- amorphous SiO2 with 4.1 OH per nm², reaction [C6H5O3P]H* + Ru(EtCp)2 → [C6H5O3P]Ru(EtCp)* + EtCpH (Ru(EtCp)2 = bis(ethylcyclopentadienyl)ruthenium) at a full inhibitor layer of phenylphosphonic acid (bound by PhPO3H2 + OH* → PC6H6O3* + H2O; 3.4 per nm²), 1.45 nm² cell: rev-vdW-DF2//r²SCAN+rVV10 (remark: not checked against measurements; one patch of a glass that a learned potential made; the slab has a lower form) reaction energy to the adsorbed products, relative to the separated reactants 0.58 eV, ΔE_r for non-interacting reactants going to non-interacting products 1.38 eV
- amorphous HfO₂ surface bearing 6.7 OH groups per nm², reaction C6H15OSi* + H2O → C6H16OSi + OH* at a full inhibitor layer of butyl(dimethylamino)dimethylsilane (bound by SiMe2(nBu)(NMe2) + H* → SiC6H15* + C2H7N; 2.5 per nm²), cell footprint 1.19 nm²: HSE06-D3(BJ)//r²SCAN+rVV10 (remark: r2SCAN+rVV10 missed its lab check on layers' densities and losses; one patch of a glass that a learned potential made; other bonds change too) reaction energy to the adsorbed products, relative to the separated reactants -0.42 eV, ΔE_r for non-interacting reactants going to non-interacting products 0.86 eV, reaction energy for desorption of the gaseous product 1.28 eV